Simulation summary

ZnCd2Te3 (Cmc21) by r2SCAN meta-GGA -> mean bond length at the Cd site for 4-fold coordination 2.839 Å
ordered Cd₀.₅Hg₀.₂₅Zn₀.₂₅S₀.₇₅Se₀.₂₅ (Pm) by HSE06 hybrid DFT -> mean bond length at the Cd site for 4-fold coordination 2.570 Å, mean bond length at the Hg site for 4-fold coordination 2.575 Å
ordered Cd₀.₄Zn₀.₆S₀.₆Te₀.₄ (Cm) by HSE06 hybrid DFT -> mean bond length at the Cd site for 4-fold coordination 2.672 Å
ordered Cd₀.₇₅Zn₀.₂₅Te (Cm) by HSE06 hybrid DFT -> mean bond length at the Cd site for 4-fold coordination 2.830 Å
ordered Cd₀.₂₅Hg₀.₅Zn₀.₂₅S₀.₇₅Se₀.₂₅ (Pm) by HSE06 hybrid DFT -> mean bond length at the Cd site for 4-fold coordination 2.561 Å, mean bond length at the Hg site for 4-fold coordination 2.586 Å
MgCdZn2S3Se (Cm) by HSE06 hybrid DFT -> mean bond length at the Cd site for 4-fold coordination 2.553 Å, mean bond length at the Mg site for 4-fold coordination 2.476 Å
ordered Mg₀.₂₅Cd₀.₂₅Hg₀.₂₅Zn₀.₂₅Te (Pm) by HSE06 hybrid DFT -> mean bond length at the Cd site for 4-fold coordination 2.833 Å, mean bond length at the Hg site for 4-fold coordination 2.834 Å
BeCd₂Te₃ (Cc) by DFT (PBEsol) -> mean bond length at the Cd site for 4-fold coordination 2.802 Å